Formula; Symmetry; System; Functional; Remark; Result; experiment
AlNi7Sb2; C2/m; -; DFT (r2SCAN); -; "theoretical density 9.04 g/cm³; decomposition energy (negative if stable) 118 meV atom⁻¹; cohesive energy 4.28 eV per atom; N(EF) 0.61 per eV per atom"; -
(0001) Bi2CMo2 surface; P63/mmc; -; DFT (r2SCAN); -; electron work function 3.96 eV; -
ScNbO4; I-4; -; DFT (r2SCAN); without LO-TO splitting; top zone-centre optical mode 842 cm^-1; -
O7PbU2; R-3m; -; DFT (r2SCAN); -; ΔEf -2.85 eV per atom; -
AsNdPd; P63/mmc; -; DFT (r2SCAN); -; ΔEf -1.33 eV per atom; -
(110) Cs4LiO4Si surface; P-1; -; DFT (PBE); -; electron work function 1.82 eV; -
H/CF3-functionalized (111) diamond (H:CF3 = 2:1, ε = −2.5%); -; -; our DFT code (LDA); counted from the hydrogen-terminated face; surface stress change Δτ -4.74 N/m; -
BaBrOTl; C2/m; -; an optimally tuned hybrid (PBE-based, with a spin-orbit correction); -; offset of the lowest direct gap above the band gap, calculated with the optimally tuned hybrid 0.13 eV; -
AcMo2O8Rb; I4/m; -; DFT (r2SCAN); -; "stabilization energy due to electron self-trapping 0.87 eV; energy of the self-trapped electron level below the conduction band edge 1.98 eV; depth of the self-trapped electron level on Mo 1.98 eV"; -
Li11Rh7Pd4Ga22; C2/m; -; DFT (r2SCAN); -; "decomposition energy (negative if stable) 3 meV atom⁻¹; N(EF) 0.34 per eV per atom"; -
crystal of GaSb with zinc doping of 10^20.37 per cm³, thermally annealed at 400 °C following 700 °C growth at anion share 1 under hydrogen at 10^−1 bar; -; -; our DFT code (r²SCAN); -; "log10 of the free hole concentration p in cm⁻³ 20.37; thermal ionisation energy of the acceptor 0.0106 eV; log10 of the solubility limit in cm⁻³ 20.84; supersaturation of the dopant -0.375 eV"; -
surface of HS–Si–Si–OCH3 dimers strained by −0.5%; -; -; DFT (PBE); -; "strain and crowding energy E_strain+crowding 0.08 eV per dimer; ionization energy (IE) 4.25 eV"; -
sodium pentafluoroantimonate(III); P1; -; DFT (r2SCAN); -; clamped-ion permittivity ε∞ computed with the r2SCAN functional 2.20; -
La6O12Th; C2/m; -; DFT (r2SCAN); -; "theoretical density 6.99 g/cm³; decomposition energy (negative if stable) 21 meV atom⁻¹; cohesive energy 6.92 eV per atom"; -
Pd2SrY; Pmmn; -; DFT (r2SCAN); -; "theoretical density 6.48 g/cm³; decomposition energy (negative if stable) 14 meV atom⁻¹; cohesive energy 4.28 eV per atom; N(EF) 0.51 per eV per atom"; -
rhombohedral cesium lead fluoride; -; element: F, temperature: 800, vacancies: 0; PET-MAD corrected by r²SCAN, by classical dynamics; an upper limit; "log₁₀ F tracer diffusivity (or upper bound) in the defect-free crystal at 800 K from MD with a DFT-corrected potential -6.76 cm²/s; log σ_ion (or upper bound) for F in the ideal lattice at T = 800 K -1.81 log₁₀ of S/cm"; -
Li2SO4·H2O; P21; -; DFT (r2SCAN); -; ΔEf -1.75 eV per atom; formation enthalpy = -411.57 kcal/mol for Li2SO4(H2O) (298 K)
F7PaPb; P21/m; -; DFT (r2SCAN); -; mean atomic volume 15.0 A^3/atom; -
USb2O6; C2/m; (001) surface; r²SCAN+rVV10; -; surface energy σ 0.29 J m⁻²; -
Pt2SbTl; P-6m2; -; r²SCAN+rVV10; -; theoretical E_gap 0.00 eV; -
CaPtSi2Zn; I4mm; no spin; DFT (r2SCAN); -; ΔEf -0.59 eV per atom; -
Ba3Cl2MgS3; Pnma; -; r²SCAN+rVV10; -; ΔEf -2.40 eV per atom; -
LiSnP3O9; P-1; -; DFT (r2SCAN); -; clamped-ion permittivity ε∞ computed with the r2SCAN functional 2.92; -
Sb-doped Cu (dilute limit, +1.5 GPa, 300 °C); -; -; DFT (PBEsol); positive pressure is hydrostatic tension; "relaxation volume of the impurity atom 10.9 Å3; pre-exponential frequency factor 3.22 THz"; -
CaCeO6U; P3m1; -; DFT (PBEsol); -; theoretical density 7.34 g/cm³; -
CdGaS4Tl; I-4; -; r²SCAN+rVV10; -; ΔEf -0.60 eV per atom; -
BaI6Th; P-31c; -; r²SCAN+rVV10; -; mean atomic volume 50.6 A^3/atom; -
4H-SiC grown at T = 1500 °C with anion share 1 and doped with Al to 10^20.7 cm^-3; -; -; VASP (PBEsol with hybrid band edges); -; "log10 of the free hole concentration p in cm⁻³ 17.27; thermal ionisation energy of the acceptor 0.354 eV; supersaturation of the dopant 0.752 eV"; -
zinc defect in Al5Ga31N36; -; -; VASP (PBE+U); -; "hole capture barrier 0.0528 eV; photoluminescence energy 2.57 eV"; -
Si: silicon with 3 B and 1 Ga added, and 3 Si removed, structure 80f121; -; -; our DFT code (PBEsol); -; energy change from the start -0.68 eV; -
lanthanum nitride; R3m; -; DFT (r2SCAN); -; theoretical direct band gap 1.06 eV; -
sodium tungstate; Fddd; metal: Na; DFT (r2SCAN); -; "cathodic limit vs. Na 0.86 V; Na capacity of the first reduction step 109 mAh/g; oxidation potential vs. Na metal 3.51 V; first-step Na extraction capacity 91 mAh/g"; -